| Formula | Case | Functional | Remark | Passivation reaction energy (negative if exothermic) exchanging atoms with F2 molecules (Fermi level at mid-gap of amorphous InGaZnO4) [eV] | Passivation reaction energy (negative if exothermic) from HF, releasing 1/2 H2 (Fermi level at mid-gap of amorphous InGaZnO4) [eV] |
|---|---|---|---|---|---|
| N_O with an additional F near the a-SiO2/a-InGaZnO4 interface, model 2 | 3.5 Å into the amorphous InGaZnO4 from interface 1 | HISS | one site in one model; includes a wider rearrangement of the stack; an unsure charge correction; not checked against measurements | -6.10 | -3.06 |
| W on Ga's site with added F near the interface of amorphous Al2O3 on amorphous InGaZnO4 | 6.7 Å into the amorphous InGaZnO4 from interface 1 | HISS | one site in one model; includes a wider rearrangement of the stack; not checked against measurements | -1.87 | 1.17 |